DFT results

CoC2N2SeS in Cm by HSE06 → magnetic moment per atom 0.4 μ_B/atom
gallium bismide in Fm-3m by r²SCAN+rVV10 → electronic DOS in a window of about ±0.2 eV centered on the Fermi energy 0.546 states/eV per atom, mean magnitude of the group velocity on the Fermi surface 12.63 10⁵ m/s
Ir6SiGe in I-42m, +0.75% uniaxial strain along [001] by r²SCAN-L → V/N 14 Å³ per atom
TlSbF4 in C2, under biaxial strain of +2% in the (001) plane, other dimensions fixed by HSE06+BSE → lowest direct exciton binding energy 1.340 eV, lowest optically allowed excitonic transition energy 4.129 eV, real part of the complex refractive index at 589 nm with excitonic effects 1.847
AgSb3O6 in P2/m, using the AgBi3O6 cell parameters by MACE-MPA-0 (machine-learned potential) → softest optical mode frequency at q = 0 (negative if unstable) -161.2 cm⁻¹
PNO in P32 by HSE06 → calculated lowest direct bandgap 7.484 eV
Ta-Al compound TaAl4 in R-3m by r2SCAN → electrical resistivity at 300 K 12 micro-ohm cm
AlB2P3 in P3m1, uniaxial strain ∥ [0001]: +0.75% by HSE06 → mean strain normal to the load axis -0.120 %
barium magnesium silicide (BaMgSi3) in I-4m2 by HSE06 → V/N 22 Å³ per atom
YFCl2 in P63/mmc, using the YFBr2 cell parameters by vdW-DF3-opt1 (remark: without LO-TO splitting) → highest phonon wavenumber at q = 0 (without LO–TO splitting) 370 cm⁻¹
Al2TeSe4 in I4/m by LDA → E_form -0.6 eV/atom
La-Ni-Bi compound LaNiBi in F-43m by rMGGAC → hole eff. mass (directional harmonic avg.) 0.218 m_0
Hf-Pd-Ni compound HfPd2Ni in I4/mmm by HSE06 → electronic DOS in a window of about ±0.2 eV centered on the Fermi energy 0.311 states/eV per atom, mean magnitude of the group velocity on the Fermi surface 6.087 10⁵ m/s
CaPd2Pb in Immm by optB88-vdW → electronic DOS in a window of about ±0.4 eV centered on the Fermi energy 0.504 states/eV per atom
Ge3SiO8 in Pmmm by r2SCAN → lattice parameter a 2.820 Å, lattice constant b 6.143 Å, c-axis lattice parameter 6.180 Å, ρ 5.799 g/cm³, average nearest-neighbour interatomic distance 1.842 Å
LaSi2Sb in P4/mmm by r2SCAN → lattice parameter a 4.632 Å, c-axis lattice parameter 4.257 Å, ρ 5.760 g/cm³, average nearest-neighbour interatomic distance 3.146 Å, average distance d_avg from Si to the 12 nearest atoms 3.189 Å